DFT results

KMgSbCl6 (space group P312), (11-20) surface, 13.4 Å film | HISS | ionization energy 7.71 eV
UPO4Cl (space group Cmcm), (001) surface, 7.0 Å film | DFT (r2SCAN) | ionization energy 5.55 eV
ZrIrSn (space group P-62c), Al substituting for Sn, 1 in 12 | r²SCAN+SOC (remark: doubtful: it includes the strain energy of another functional's geometry) | substitution energy -0.55 eV
orthorhombic gersdorffite (NiAsS) | DFT (r2SCAN) | density of states within about 0.4 eV of the Fermi level 0.537 states/eV per atom
Zr5Ti4Ir4 (space group I4/m), (110) surface plane, 14.9 Å film | DFT-PBEsol | work function 3.54 eV
Ba2Au5Ga (space group I4mm) | DFT (r2SCAN) | volume 27.1 Å³/atom
Cr23C6 (space group Fm-3m), Pb substitutional on Cr (Pb_{Cr}) (4-fold site), 1 in 23 | hybrid DFT (HSE06) | substitution energy 1.26 eV
Y2Cu3Si (space group Fmmm), neutral Y vacancy defect (v_{Y}) (next to 8 Cu and 4 Si), 36-atom cell | hybrid DFT (HSE06) | density of states within about 0.4 eV of the Fermi level 0.436 states/eV per atom